r2SCAN meta-GGA run on LaPt₄Cu (P6̄m2) finished: first-neighbor distance r(Pt–Cu) = 2.64 angstrom, nearest-neighbour Pt–Pt distance = 2.66 angstrom, first-neighbor distance r(La–Pt) = 3.12 angstrom
r2SCAN+U run on Ca3NpO6 (R-3) finished: first-neighbor distance r(Np–O) = 2.07 angstrom, first-neighbor distance r(Ca–O) = 2.30 angstrom
r2SCAN meta-GGA run on ordered Hf₀.₅Zr₀.₅Au₂ (P4/mmm) finished: first-neighbor distance r(Hf–Au) = 2.89 angstrom, nearest-neighbour Au–Au distance = 2.90 angstrom, first-neighbor distance r(Zr–Au) = 2.93 angstrom
r2SCAN meta-GGA run on ZrTi₂CuN (P4/mmm) finished: first-neighbor distance r(Ti–N) = 2.03 angstrom, first-neighbor distance r(Zr–N) = 2.22 angstrom, first-neighbor distance r(Zr–Cu) = 2.88 angstrom
r2SCAN meta-GGA run on Rh3As2 (P21/m) finished: first-neighbor distance r(Rh–As) = 2.35 angstrom
r2SCAN meta-GGA run on LaCu₂InSi (P4/nmm) finished: first-neighbor distance r(Cu–Si) = 2.34 angstrom, first-neighbor distance r(Cu–In) = 2.71 angstrom, first-neighbor distance r(La–Cu) = 3.16 angstrom
r2SCAN+rVV10 run on C30H38O6 (P-1) finished: first-neighbor distance r(H–O) = 1.04 angstrom, first-neighbor distance r(C–H) = 1.08 angstrom, first-neighbor distance r(C–O) = 1.27 angstrom, nearest-neighbour C–C distance = 1.37 angstrom
r2SCAN meta-GGA run on Cs2(UO2)2(SeO4)3 (P-421m) finished: first-neighbor distance r(Se–O) = 1.61 angstrom, first-neighbor distance r(U–O) = 1.77 angstrom, first-neighbor distance r(Cs–O) = 3.12 angstrom
r2SCAN+rVV10 run on LaInSe₂ (Amm2) finished: first-neighbor distance r(In–Se) = 2.63 angstrom, first-neighbor distance r(La–Se) = 3.11 angstrom
r2SCAN meta-GGA run on Ti₃Rh₅Pd (P6₃/mcm) finished: first-neighbor distance r(Ti–Rh) = 2.44 angstrom, nearest-neighbour Pd–Pd distance = 2.69 angstrom, nearest-neighbour Rh–Rh distance = 2.69 angstrom
r2SCAN meta-GGA run on YAg4In (F-43m) finished: nearest-neighbour Ag–Ag distance = 2.77 angstrom, first-neighbor distance r(Ag–In) = 3.25 angstrom, first-neighbor distance r(Y–Ag) = 3.25 angstrom
r2SCAN+rVV10 run on ZrSnTe₄ (Cmc2₁) finished: nearest-neighbour Te–Te distance = 2.73 angstrom, first-neighbor distance r(Sn–Te) = 2.83 angstrom, first-neighbor distance r(Zr–Te) = 2.99 angstrom
r2SCAN meta-GGA run on Sr₂CuAu₃Sn₄ (P4̄m2) finished: first-neighbor distance r(Au–Sn) = 2.69 angstrom, first-neighbor distance r(Cu–Sn) = 2.70 angstrom, first-neighbor distance r(Sr–Sn) = 3.53 angstrom
r2SCAN+U+rVV10 run on MnGa₂Cl₈ (C2/m) finished: first-neighbor distance r(Ga–Cl) = 2.13 angstrom, first-neighbor distance r(Mn–Cl) = 2.54 angstrom
r2SCAN+rVV10 run on Sr₄RhCuZn₂ (P6̄m2) finished: first-neighbor distance r(Cu–Zn) = 2.50 angstrom, first-neighbor distance r(Rh–Zn) = 2.50 angstrom, first-neighbor distance r(Sr–Rh) = 3.20 angstrom, first-neighbor distance r(Sr–Cu) = 3.24 angstrom
r2SCAN meta-GGA run on Fr2TlZrOF5 (I4mm) finished: first-neighbor distance r(Zr–O) = 1.89 angstrom, first-neighbor distance r(Zr–F) = 2.07 angstrom, first-neighbor distance r(Tl–O) = 2.50 angstrom, first-neighbor distance r(Fr–F) = 3.36 angstrom